Crystal, Case, Theory, Remark, log10(k_rev/s⁻¹) at 250 °C, lg of the reactive collision probability at the surface at 250 °C
H-terminated 4H-SiC(0001) (one H per surface Si atom), "reaction Si-H* + Ru(EtCp)2 → Si-Ru(EtCp)* + EtCpH (Ru(EtCp)2 = bis(ethylcyclopentadienyl)ruthenium), 0.98 nm² cell, gas at 10 Pa", transition-state theory on HSE06-D3(BJ)//r2SCAN+rVV10, r2SCAN+rVV10 missed its lab check on sticking probabilities; a lower path may exist; on the hexagonally stacked one of this polytype's two terraces; the saddle covers only part of the step; the saddle may be that of another motion, 12.7, -31.4